Simulation summary

Q: What does HSE06 give for diffusion of interstitial C in alpha-quartz GeO2 (path: the lowest for long-range travel along one line, charge 0) (remark: a rival form or path lies close; not checked against measurements)?
A: The lowest principal value of the migration dipole tensor, P_saddle − ⟨P_ground⟩ with the ground state averaged over its orientations (positive when it dilates the lattice) is -14.6 eV, the middle eigenvalue of ΔP = P_saddle − ⟨P_ground state⟩, with ⟨ ⟩ the average over orientations (positive for lattice expansion) is 4.3 eV and the maximum eigenvalue of the elastic dipole difference P_saddle − ⟨Pgs⟩, with ⟨ ⟩ the average over orientations (positive = expansive) is 5.6 eV.

Task: estimate the a collision-limit estimate on PBE0-D3(BJ) result for the gas-phase reaction MgCp(NiPr2) → MgCp + NiPr2 (remark: not checked against measurements).
Answer: log10 of an upper bound on the high-pressure rate constant in s⁻¹ at 200 °C -12.4, log10 of an upper bound on the high-pressure rate constant in s⁻¹ at 300 °C -6.9 and log10 of an upper bound on the high-pressure rate constant in s⁻¹ at 400 °C -3.1

Q: What does HSE06 on r2SCAN geometries give for an In atom (neighbours O at 2.12, 2.13, 2.18, 2.55 and 2.57 Å; H at 1.77 Å; nearest metal Ga at 3.31 Å; 1.77 Å from the defect) at an O vacancy holding one H (charge 0; as H on metal; the missing O was bonded to 1 In, 1 Ga and 2 Zn; nearest metals Ga at 1.8 Å, Zn at 2.1 Å, In at 2.4 Å, Zn at 2.5 Å and Ga at 3.5 Å) in amorphous InGaZnO4 cooled from the melt at 3 K/ps (remark: not checked against measurements; a learned potential made the glass; it may ionize in a larger cell; this method's Ga and In couplings were 30 to 70% too small in two measured radicals; the isotropic part lacks core polarization; this form is never the stable one in HSE06)?
A: The isotropic part of the ¹¹⁵In hyperfine tensor is 199 MHz, the ¹¹⁵In A-tensor principal value (smallest by absolute value) is 188 MHz, the second-strongest principal hyperfine coupling to the indium-115 nucleus is 190 MHz and the principal hyperfine parameter Aii of ¹¹⁵In (largest in magnitude) is 218 MHz.

Task: estimate the r2SCAN result for Ag in hcp Ru at the symmetric tilt grain boundary with boundary plane (10-12) and rotation axis [1-210] (substitutional at a Ru site 3.4 Å from the GB plane, one solute per 0.69 nm²) (remark: this method missed its lab check).
Answer: solute binding energy relative to a substitutional site in bulk Ru, negative if bound -0.25 eV

Task: estimate the ωB97M-V/SMD//B3LYP-D4 result for the first intermediate of Zr–O bond scission in ZrF3-OZr(OH)3 (ZrO2 cluster model) by H3PO4 in water (3 further explicit waters, etchant at 1 mol/L, a path on which the metal first binds the new group; at this point: with the bond whole and a new group other than water on the metal).
Answer: Zr-O Wiberg bond order (bond to the leaving group) 0.89, partial charge on the central Zr from IAO population analysis 1.81 e and IAO charge on the leaving O -0.79 e

Q: What does HSE06 give for Zn on Si's site next to interstitial F in diamond cubic Si in Fd-3m (charge 0, spin 1/2, about Cs symmetry, nucleus: Si with 4 Si at 2.35 to 2.36 Å, 6.09 Å from the atom with the most spin, mean of 2 alike)?
A: The Voronoi spin population of the atom is 0.024 electrons, the Ns↑ − Ns↓ in the atom's PAW sphere is 0.001 electrons, the integrated p spin density inside the atomic PAW sphere is 0.009 electrons and the integrated d spin density inside the atomic PAW sphere is 0.001 electrons.

Task: estimate the transition-state theory on rev-vdW-DF2//r2SCAN+rVV10 result for the reaction Hf(NMe2)4 → C8H23HfN4* + H* (by C-H scission; Hf(NMe2)4 = tetrakis(dimethylamido)hafnium) at a full inhibitor layer of acetic acid (bound by AcOH → C2H3O2* + ½ H2; 7.4 per nm²) on bare W(110) surface (1.48 nm² periodic slab, gas held at 10 Pa) (remark: not checked against measurements; assumes that the H is carried off; the inhibitors move aside, over an unknown barrier; with estimated vibrations).
Answer: log10 of the site-normalized net reaction rate in s⁻¹ at 150 °C, with competing channels neglected -34.5, log10 of the site-normalized net reaction rate in s⁻¹ at 250 °C, with competing channels neglected -29.2 and log10 of the site-normalized net reaction rate in s⁻¹ at 350 °C, with competing channels neglected -25.6

Task: estimate the harmonic transition-state theory on rev-vdW-DF2 result for the reaction Mo(N(CH3)2)3* → Mo(N(CH3)2)2* + N(CH3)2* on Mo(110) (remark: this method missed its lab check on barriers).
Answer: decadic logarithm of the forward rate coefficient in s⁻¹ at 200 °C 7.4, decadic logarithm of the forward rate coefficient in s⁻¹ at 300 °C 8.4, decadic logarithm of the forward rate coefficient in s⁻¹ at 400 °C 9.0 and log10 kb (s⁻¹ per site, unit coverages) at 300 °C 1.1